When CoPd4Ni2Ag in P4mm, tetragonal is calculated with DFT-HSE06, the magnetization M is 0.72 Bohr magnetons per atom.